DFT results

Crystal & Space group & Method & Result \\
\hline
Ni₂Bi₃ & C2/m & r²SCAN & bulk modulus B0 57 GPa \\
Sr7Au3 & P63mc & r²SCAN+rVV10 & net magnetization 0.00 μB/atom \\
strontium germanate & Pm3̄m & r²SCAN & shear modulus G 136 GPa; tensile modulus 331 GPa \\
Ti₂NbGe₂ & P4/mbm & r²SCAN & bulk modulus B0 156 GPa \\